At the revPBE level, monoclinic NbTi2N3 (No. 12) (+2.4% shear strain between [010] and [100]) shows an electronic density of states near the Fermi level (within about 0.4 eV) of 0.420 states/eV per atom. At the SCAN level, monoclinic Cr3NbTa4C4 (No. 6) shows an electronic density of states near the Fermi level (within about 0.4 eV) of 0.520 states/eV per atom.